A neutral Y-site vacancy in hexagonal Ag6 Ca1 Y2 (P6/mmm) (27-atom simulation cell, with respect to the elemental phases) was studied in r²SCAN, where its defect formation energy equals 2.37 eV.

A neutral Te-on-Se antisite defect (site 2 of 2) in trigonal Se5 Te1 Zn6 (P31m) (36-atom simulation cell, with respect to the elemental phases) was studied in GGA-PBEsol, where its defect formation energy equals 0.73 eV.

orthorhombic Ag5 Au2 Cu1 (Pmm2) was studied in r²SCAN, where its formation energy per atom equals -0.01 eV atom⁻¹.

Within GGA-PBEsol, the (110) surface of CaMgY2 (P4/mmm) (5.3 Å film) is found to have a workfunction of 3.12 eV.

Within SevenNet-l3i5 (machine-learned potential), Y2PdSe (R-3m) is found to have a VRH shear modulus G of 15.11 GPa, an E_VRH of 41.65 GPa, an elastic stiffness constant C11 of 81.74 GPa, an elastic stiffness constant C12 of 45.12 GPa, an elastic stiffness constant C13 of 50.15 GPa and an elastic stiffness constant C33 of 63.41 GPa.

Within HSE, a (110)-oriented monoclinic Ba1 Bi2 In3 surface (C2/m) (10.6-Å-thick slab) is found to have a mean density of states in a window of roughly ±0.2 eV centred on E_F of 0.294 states/eV per atom.

Within LDA, a (110)-oriented tetragonal Pd3 Ti4 V1 surface (P4/mmm) (10.2-Å-thick slab) is found to have a magnetization M of 0.21 μB/atom.

Within MACE-MPA-0 (machine-learned potential), a (110)-oriented tetragonal Pt2 Ta1 surface (I4/mmm) (9.5-Å-thick slab) is found to have a γ_surf of 1.76 J m⁻².

Ni substituting for Pd in La2PdGe2 (C2/m) (1 in 6) was studied in r2SCAN+rVV10, where its mean density of states in a window of roughly ±0.4 eV centred on E_F equals 0.564 states/eV per atom.

Within AM05, the (100) surface of LaRhAsO (P4/nmm) (4.1 Å film) is found to have a workfunction of 3.97 eV.

Within HSE12s, a neutral Ru-on-W antisite defect in orthorhombic Mo2 Ru5 W1 (Fmm2) (32-site supercell) is found to have a mean density of states in a window of roughly ±0.4 eV centred on E_F of 0.670 states/eV per atom.

a (10-10)-oriented rhombohedral Bi1 Cs2 I6 In1 surface (R-3) (7.7-Å-thick slab) was studied in HSE, where its γ_surf equals 0.09 J m⁻².